Within r²SCANh, of the electrons alone, at long wavelengths, K2CdSiTe2Se2 (space group Fmm2, orthorhombic) is found to have a linear birefringence of 0.433 and a n of 2.269.
Gd2Si2O7 (space group Fd-3m) was studied in HSE06, on the structure from r²SCAN, of the electrons alone, at long wavelengths, where its linear birefringence equals 0.000 and its n equals 1.956.
CaMgSn2S4 (space group R-3m) was studied in r²SCAN, of the electrons alone, at long wavelengths, where its linear birefringence equals 0.041 and its n equals 2.872.
In2AlAs3 (space group I-4m2) was studied in HSEsol, of the electrons alone, at long wavelengths, where its linear birefringence equals 0.017 and its n equals 3.184.